Calculated properties

Calculations on bcc Au with vdW-DF3-opt2 yield a near-Fermi-level density of states (DOS, window half-width ≈ 0.2 eV) of 0.282 states/eV per atom, a mean magnitude of the group velocity on the Fermi surface of 14.01 10⁵ m/s and an energy relative to the face-centred cubic (fcc) structure of 21.62 meV atom⁻¹.